Simulation summary

an optimally tuned hybrid with spin-orbit coupling run on CdBe₄Te₅ in C2 finished: calculated Eg = 2.80 eV
optB86b-vdW run on SrCu₂O₂ in I4₁/amd finished: V/N = 14.6 Å³/atom
hybrid DFT (HSE06) run on LaYN₂ in Pna2₁ finished: calculated Eg = 2.89 eV
hybrid DFT (HSE06) run on Lu₂O₃ in R3̄c finished: calculated Eg = 5.86 eV; vs lab value: Lu2O3 (Ia-3): band gap = 5.5 eV
DFT (r2SCAN) run on CaYHf₃N₅ in R3m finished: net magnetization = 0.00 μB per atom
hybrid DFT (HSE06) run on AcWN₃ in P4₁ finished: calculated Eg = 1.54 eV
hybrid DFT (HSE06) run on YBi₃O₆ in R3c finished: calculated Eg = 3.63 eV
DFT (r2SCAN) run on BaWS₄ in I4₁/a finished: net magnetization = 0.00 μB per atom
hybrid DFT (HSE06) run on Se₂S₇ in C2 finished: calculated Eg = 2.98 eV
DFT (r2SCAN) run on Ruddlesden–Popper K₂SrTa₂O₇ finished: ΔHf = -3.01 eV per atom
DFT (r2SCAN) run on Ta₂CoRu in Fm3̄m finished: largest atomic magnetic moment = 1.68 Bohr magnetons, magnetisation μ0M = 0.43 T, abs((N_↑ − N_↓)/(N_↑ + N_↓)) at EF = 51 %, energy of the lowest non-ferromagnetic order relative to the ferromagnetic state = 28 meV per magnetic atom
DFT (r2SCAN) run on AgVWO₆ in P1̄ finished: V/N = 12.9 Å³/atom